{"compound": "rutile tin dioxide", "space_group": "#136", "system": "Ru dopant on a Sn site (RuSn), charge +1, spin 3/2, about D2h symmetry, nucleus: Sn with 6 O at 2.06 to 2.13 Å, 3.74 Å from the atom with the most spin, mean of 4 alike", "method": "DD-PBE0 on HSE06 geometries", "Voronoi atomic spin population ρ [electrons]": 0.002}
{"compound": "monoclinic hafnia", "system": "Zr–Ta defect pair (ZrHf–TaHf), charge 0, spin 1/2, about C1 symmetry, nucleus: Hf with 7 O at 2.04 to 2.25 Å, 3.44 Å from the atom with the most spin", "method": "PBEsol on HSE06 geometries", "Voronoi atomic spin population ρ [electrons]": 0.017}
{"compound": "HZO", "space_group": "#7", "system": "Ta–La defect pair (TaHf–LaHf), polar orthorhombic phase, Hf and Zr in alternate (001) planes, charge -1, spin 1/2, about C1 symmetry, nucleus: Zr with 7 O at 2.04 to 2.26 Å, 3.45 Å from the atom with the most spin", "method": "HSE06", "Voronoi atomic spin population ρ [electrons]": 0.010, "local s-channel spin population (PAW-sphere projection) [electrons]": 0.002, "integrated d spin density inside the atomic PAW sphere [electrons]": 0.008}
{"compound": "C", "space_group": "Fd-3m", "system": "Y on C's site, charge +2, spin 3/2, about C3v symmetry, nucleus: C with 4 C at 1.52 to 1.55 Å, 2.17 Å from the atom with the most spin, mean of 6 alike", "method": "r2SCAN on HSE06 geometries", "remark": "the ground state is unsure", "Voronoi atomic spin population ρ [electrons]": 0.044}
{"compound": "monoclinic zirconium dioxide", "space_group": "#14", "system": "Ta–La defect pair (TaZr–LaZr), charge -1, spin 1/2, about C1 symmetry, nucleus: Ta with 7 O at 1.99 to 2.25 Å, part of the defect and with the most spin", "method": "r2SCAN on HSE06 geometries", "Voronoi atomic spin population ρ [electrons]": 0.581}
{"compound": "4H-silicon carbide", "system": "Ag dopant on a Si site (AgSi), 4H polytype, charge -1, spin 1, on the hexagonal site of Si, about C3v symmetry, nucleus: Si with 4 C at 1.84 to 1.90 Å, 1.84 Å from the atom with the most spin, mean of 6 alike", "method": "r2SCAN on HSE06 geometries", "Voronoi atomic spin population ρ [electrons]": 0.013}
{"compound": "silicon", "system": "Sn–S defect pair (SnSi–SSi), charge +1, spin 1/2, about C3v symmetry, nucleus: Si with 4 Si at 2.36 Å, 5.85 Å from the atom with the most spin, mean of 3 alike", "method": "DD-PBE0 on HSE06 geometries", "remark": "probably depends on the cell's size", "Voronoi atomic spin population ρ [electrons]": 0.005}
{"compound": "alpha-quartz silica", "space_group": "#154", "system": "S–Ge defect pair (SO–GeSi), charge -1, spin 1/2, about C1 symmetry, nucleus: Si with 4 O at 1.58 to 1.63 Å, 3.22 Å from the atom with the most spin", "method": "HSE06", "remark": "a lower, rearranged state exists", "Voronoi atomic spin population ρ [electrons]": 0.003, "local s-channel spin population (PAW-sphere projection) [electrons]": 0.002, "atomic p spin population ρp (PAW sphere) [electrons]": 0.002}
{"compound": "A-lanthana", "system": "Y–Y defect pair (YLa–YLa), charge +1, spin 1/2, about Cs symmetry, nucleus: La with 7 O at 2.33 to 2.93 Å, 2.93 Å from the atom with the most spin", "method": "r2SCAN on HSE06 geometries", "Voronoi atomic spin population ρ [electrons]": -0.001}
{"compound": "tetragonal hafnium silicate", "space_group": "#141", "system": "vacancy–Ti defect pair (VSi–TiHf), charge -3, spin 1/2, about Cs symmetry, nucleus: Si with 4 O at 1.62 to 1.63 Å, 3.72 Å from the atom with the most spin", "method": "HSE06", "Voronoi atomic spin population ρ [electrons]": 0.010, "local s-channel spin population (PAW-sphere projection) [electrons]": 0.003, "atomic p spin population ρp (PAW sphere) [electrons]": 0.007, "integrated d spin density inside the atomic PAW sphere [electrons]": 0.003}
{"compound": "aluminum nitride", "system": "C–C defect pair (CN–CN), charge -1, spin 1/2, about Cs symmetry, nucleus: Al with 3 N at 1.90 to 1.91 Å and 1 C at 1.96 Å, 4.71 Å from the atom with the most spin", "method": "PBEsol on HSE06 geometries", "Voronoi atomic spin population ρ [electrons]": 0.047}
{"compound": "alpha-aluminum oxide", "space_group": "#167", "system": "interstitial Mo atom (Mo_i), charge +2, spin 1, about S6 symmetry, nucleus: Mo with 6 O at 2.07 Å and 2 Al at 2.30 Å, part of the defect and with the most spin", "method": "r2SCAN on HSE06 geometries", "Voronoi atomic spin population ρ [electrons]": 1.530}
{"compound": "zinc-blende SiGe", "space_group": "F-43m", "system": "Fe on Si's site, an ordered alloy, charge -1, spin 5/2, about Td symmetry, nucleus: Ge with 3 Si at 2.39 Å and 1 Fe at 2.43 Å, 2.43 Å from the atom with the most spin, mean of 4 alike", "method": "DD-PBE0 on HSE06 geometries", "remark": "the ground state is unsure", "Voronoi atomic spin population ρ [electrons]": 0.116}
{"compound": "bixbyite indium(III) oxide", "system": "Zn–N defect pair (ZnIn–NO), charge -1, spin 1/2, on the In site with 6 O at a mean 2.19 Å, about C1 symmetry, nucleus: Zn with 5 O at 2.01 to 2.22 Å, part of the defect, 2.63 Å from the atom with the most spin", "method": "HSE06", "Voronoi atomic spin population ρ [electrons]": 0.016, "local s-channel spin population (PAW-sphere projection) [electrons]": -0.003, "integrated d spin density inside the atomic PAW sphere [electrons]": 0.010}
{"compound": "germanium", "system": "N–vacancy pair (VGe–NGe), at the measured lattice, charge -2, spin 1/2, about Cs symmetry, nucleus: Ge with 4 Ge at 2.45 to 2.47 Å, 4.32 Å from the atom with the most spin, mean of 2 alike", "method": "PBEsol on HSE06 geometries", "remark": "probably depends on the cell's size; sensitive to the k-mesh", "Voronoi atomic spin population ρ [electrons]": 0.015}